Ir4ZnB3 in Pmmm, no. 47 by DFT-r2SCAN → unscreened plasma energy of free electrons 5.42 eV, least unscreened plasma energy over polarisations 3.79 eV, sunlight absorbed by an opaque piece 47 %, daylight through a 10 nm film 32 %, width of hyperbolic range 0.00 eV, mean interband ε2 from 800 to 2500 nm 19